First-principles data

RPBE//rev-vdW-DF2 predicts that N2H4 adsorbed on C6H6-precovered Mo(321) with 1.2 C6H6 per nm² (simulation cell of 1.67 nm² in the surface plane) (remark: the same calculation in rev-vdW-DF2 missed its lab check on clean surfaces; the clean surface's cell may differ in width) has a change in adsorption energy from the clean surface (positive if weaker) of 0.18 eV. rev-vdW-DF2 predicts that RhH(PF3)4 adsorbed on Rh(111) precovered with 5.7 CO per nm² (1.57 nm² cell) (remark: this method missed its lab check on clean surfaces; it binds differently on the clean surface) has a change in adsorption energy from the clean surface (positive if weaker) of 0.13 eV.